| crystal | case | theory | remark | result |
|---|---|---|---|---|
| CH3N adsorbed on Si-terminated ZrSi2(021) (axes c < a < b) | - | rev-vdW-DF2 | - | Bader net charge Q_ads -1.31 e; ΔΦ upon adsorption (1 adsorbate per 0.92 nm²) -0.36 eV; largest harmonic frequency of the adsorbed species 2989 cm⁻¹ |
| aniline adsorbed on amorphous Si2N2O with 1.7 NH2, 3.4 OH and 3.4 NH per nm² | intact molecule, surface coverage 0.85 nm^-2 | r2SCAN+rVV10 | one small patch, and a learned potential made the glass; the surface is metastable, as it has a lower form | sum of the net atomic Bader charges over the adsorbate 0.05 e; vacuum level shift upon adsorption 0.10 eV |
| HCl adsorbed on a free sheet of graphene | coverage 0.77 per nm², intact | r2SCAN+rVV10 | - | sum of the net atomic Bader charges over the adsorbate -0.02 e; Δφ upon adsorption 0.33 eV |
| AlH2 adsorbed on Al-terminated Al3Ta(110) | - | rev-vdW-DF2 | - | Bader net charge Q_ads -0.38 e; ΔΦ upon adsorption (1 adsorbate per 1.4 nm²) 0.20 eV; largest harmonic frequency of the adsorbed species 1844 cm⁻¹ |